DFT results

formula  case  functional  remark  average high-frequency dielectric constant ε∞
oxygen-deficient, strontium-doped HfO2 in the tetragonal P42/nmc structure (compensating vacancies on 3.12% of O sites, dopants on 6.25% of cation sites and filling one by one the adjacent cation layers stacked along b of the polar cell)  stress-free, Hf30Sr2O62 cell  HSE06  not checked against measurements; the tetragonal cell is distorted, and is tetragonal only on average  4.35
P42/nmc tetragonal HfO2 containing 6.25% silicon and 6.25% cerium on the metal sites  stress-free, one quasi-random Hf28Si2Ce2O64 cell  r²SCAN  not checked against measurements; the tetragonal cell is distorted, and is tetragonal only on average; the cell is held, and may deform if free  4.75
Hf0.5Zr0.5O2 with the monoclinic P21/c structure and dual cation substitution by Sc (3.12%) and Ta (3.12%)  stress-free, one quasi-random Hf15Zr15ScTaO64 cell  HSE06  not checked against measurements  4.41
polar orthorhombic (Pca21) Hf0.5Zr0.5O2 with Y on 12.5% of the cation sites and compensating vacancies on 3.12% of the O sites  stress-free, one quasi-random Hf14Zr14Y4O62 cell  LDA  not checked against measurements  5.14
P42/nmc tetragonal Hf0.5Zr0.5O2 containing 6.25% yttrium and 6.25% tantalum on the metal sites  clamped to the polar phase's (001) plane at -2% biaxial strain, in its own lowest orientation, one quasi-random Hf14Zr14Y2Ta2O64 cell  r²SCAN+rVV10  not checked against measurements  4.92
monoclinic (P21/c) Hf0.5Zr0.5O2 with La on 12.5% and Ge on 6.25% of cation sites and compensating vacancies on 3.12% of O sites  stress-free, one quasi-random Hf13Zr13La4Ge2O62 cell  HSE06  not checked against measurements  4.33
monoclinic (P21/c) HfO2 with Sc on 12.5% of the cation sites and Nb on 12.5% of the cation sites  stress-free, one quasi-random Hf24Sc4Nb4O64 cell  r²SCAN+rVV10  not checked against measurements  4.81
P42/nmc HfO2 containing 12.5 cation% Al, 6.25 cation% Si and compensating vacancies on 3.12% of O sites  stress-free, one quasi-random Hf26Al4Si2O62 cell  LDA  not checked against measurements; the tetragonal cell is distorted, and is tetragonal only on average  4.80
HfO2, tetragonal, S.G. P42/nmc, 6.25% of cation sites occupied by Ce  clamped to the polar phase's (111) plane at -1% biaxial strain, in its own lowest orientation, one quasi-random Hf30Ce2O64 cell  LDA  not checked against measurements; the tetragonal cell is distorted, and is tetragonal only on average  5.09
monoclinic (P21/c) Hf0.5Zr0.5O2 with Al on 12.5% and Ce on 6.25% of cation sites and compensating vacancies on 3.12% of O sites  stress-free, one quasi-random Hf13Zr13Al4Ce2O62 cell  LDA  not checked against measurements  5.10
P42/nmc ZrO2 containing 6.25 cation% Y, 3.12 cation% Si and compensating vacancies on 1.56% of O sites  stress-free, one quasi-random Zr29Y2SiO63 cell  LDA  not checked against measurements  5.40
polar orthorhombic (Pca21) Hf0.5Zr0.5O2 with Lu on 6.25% of the cation sites and Ta on 6.25% of the cation sites  stress-free, one quasi-random Hf14Zr14Lu2Ta2O64 cell  HSE06  not checked against measurements  4.56
Hf0.5Zr0.5O2 with the monoclinic P21/c structure and dual cation substitution by In (6.25%) and Ta (6.25%)  stress-free, one quasi-random Hf14Zr14In2Ta2O64 cell  r²SCAN  not checked against measurements  4.73
t-HfO2:Ba (P42/nmc) with 3.12% Ba on the cation sublattice and 1.56% charge-compensating V_O on the O sublattice  clamped to the polar phase's (111) plane at +3% biaxial strain, in its own lowest orientation, one quasi-random Hf31BaO63 cell  LDA  not checked against measurements; the tetragonal cell is distorted, and is tetragonal only on average  5.07
polar Pca2₁ phase of ZrO2 with 6.25 cat.% Ca and compensating vacancies on 3.12% of O sites  stress-free, one quasi-random Zr30Ca2O62 cell  r²SCAN+rVV10  not checked against measurements; the polar phase is strongly distorted  4.92
tetragonal (P42/nmc) Hf0.5Zr0.5O2 with Ca on 3.12% of the cation sites and compensating vacancies on 1.56% of the O sites  clamped to the polar phase's (001) plane at -2% biaxial strain, in its own lowest orientation, one quasi-random Zr16Hf15CaO63 cell  LDA  not checked against measurements  5.35
polar Pca2₁ phase of Hf0.5Zr0.5O2 with 12.5 cat.% Fe and compensating vacancies on 3.12% of O sites  stress-free, one quasi-random Hf14Zr14Fe4O62 cell  r²SCAN+rVV10  not checked against measurements  5.03
tetragonal (P42/nmc) ZrO2 with Al on 6.25% of the cation sites, Gd on 6.25% of the cation sites and compensating vacancies on 3.12% of the O sites  stress-free, one quasi-random Zr28Al2Gd2O62 cell  r²SCAN  not checked against measurements  4.90
tetragonal (P42/nmc) ZrO2 with Si on 6.25% of the cation sites and Sn on 6.25% of the cation sites  stress-free, one quasi-random Zr28Si2Sn2O64 cell  LDA  not checked against measurements; the cell is held, and may deform if free  5.39
t-phase HfO2 (P42/nmc) doped with 12.5% Ta (cation-site basis) and 6.25% N (anion-site basis)  stress-free, one quasi-random Hf28Ta4O60N4 cell  PBEsol  not checked against measurements; the tetragonal cell is distorted, and is tetragonal only on average  5.45
ZrO2 with the monoclinic P21/c structure and dual cation substitution by Lu (6.25%) and Nb (6.25%)  stress-free, one quasi-random Zr28Lu2Nb2O64 cell  HSE06  not checked against measurements  4.55
t-phase Hf0.5Zr0.5O2 (space group P42/nmc)  clamped to the polar phase's (111) plane at 0% biaxial strain, in its own lowest orientation, one quasi-random Hf16Zr16O64 cell  r²SCAN  not checked against measurements  4.91
Hf0.25Zr0.75O2 (Pca2₁) doped with Ce at 3.12% of the cation sublattice  stress-free, one quasi-random Zr24Hf7CeO64 cell  PBEsol  not checked against measurements  5.52
P21/c HfO2 with 3.12% of the cations replaced by Mg, charge-balanced by O vacancies at 1.56% site concentration  stress-free, one quasi-random Hf31MgO63 cell  PBEsol  not checked against measurements  4.87
Ce-substituted ZrO2 (monoclinic, P21/c) with a Ce cation fraction of 12.5%  stress-free, one quasi-random Zr28Ce4O64 cell  HSE06  not checked against measurements  4.61
tetragonal (P42/nmc) HfO2 with Ni on 3.12% of the cation sites and compensating vacancies on 1.56% of the O sites  stress-free, one quasi-random Hf31NiO63 cell  r²SCAN+rVV10  not checked against measurements; the tetragonal cell is distorted, and is tetragonal only on average; the cell is held, and may deform if free; the atoms moved further after the cell was relaxed, which leaves some stress  4.74
monoclinic (P21/c) HfO2 with La on 12.5% of the cation sites, Ti on 6.25% of the cation sites and compensating vacancies on 3.12% of the O sites  stress-free, one quasi-random Hf26La4Ti2O62 cell  LDA  not checked against measurements  5.09
P42/nmc Hf0.5Zr0.5O2 containing 6.25 cation% Al, 6.25 cation% Y and compensating vacancies on 3.12% of O sites  stress-free, one quasi-random Hf14Zr14Al2Y2O62 cell  r²SCAN  not checked against measurements; the tetragonal cell is distorted, and is tetragonal only on average  4.68
P21/c Hf0.5Zr0.5O2 with 6.25% of the cations replaced by Er, charge-balanced by O vacancies at 1.56% site concentration  stress-free, one quasi-random Hf15Zr15Er2O63 cell  HSE06  not checked against measurements  4.32
tetragonal (P42/nmc) HfO2 with Y on 6.25% of the cation sites and compensating vacancies on 1.56% of the O sites  stress-free, one quasi-random Hf30Y2O63 cell  PBEsol  not checked against measurements  5.12
t-ZrO2:Ga (P42/nmc) with 6.25% Ga on the cation sublattice and 1.56% charge-compensating V_O on the O sublattice  clamped to the polar phase's (111) plane at -2% biaxial strain, in its own lowest orientation, one quasi-random Zr30Ga2O63 cell  LDA  not checked against measurements  5.47
t-phase HfO2 (space group P42/nmc)  clamped to the polar phase's (001) plane at 0% biaxial strain, in its own lowest orientation  LDA  not checked against measurements  5.19